Calculations on La$_2$MgAu$_4$Si$_3$ (space group P-4m2) with r2SCAN yield a mean La Bader volume of 21.8 Å^3, a mean Mg Bader volume of 6.0 Å^3, a mean Au Bader volume of 25.7 Å^3 and a mean Si Bader volume of 16.7 Å^3. With r2SCAN+rVV10, we obtain for C$_6$H$_4$BrNO$_2$Pb (space group C2/c) an effective hole mass 8° away from the [101] direction of 3.2 mₑ, an effective hole mass 15° away from the [10−1] direction of 3.5 mₑ and a hole effective mass along b of 41 mₑ. Calculations on CsBiIn2Br6 (space group R3) with r2SCAN+rVV10 yield an average QTAIM charge of Cs of 0.87 e, an average QTAIM charge of Bi of 1.50 e, an average QTAIM charge of In of 0.73 e and an average QTAIM charge of Br of -0.64 e. With r2SCAN+rVV10, we obtain for RbHg$_2$InTe$_4$ (space group I222) a density of states effective mass for electrons of 0.28 mₑ, an effective DOS N$_c$ (T = 300 K) of 3.8e+18 cm^-3, a ΔE to next CB of 1.63 eV, an effective mass of holes of 1.8 mₑ, a hole DOS mass m$_{dh}$ of 2.0 mₑ and an effective valence band density of states (300 K) of 7e+19 cm^-3.